- 4H-SiC (space group P6₃mc), antimony substitutional on silicon, site 2b, first coordination shell 4 × C, average site–C distance 1.89 Å: DD-RSH-CAM distance from the Sb atom to its nearest neighbour, C (charge +1) 2.05 Å, displacement of the Sb atom from the lattice site (charge +1) 0.00 Å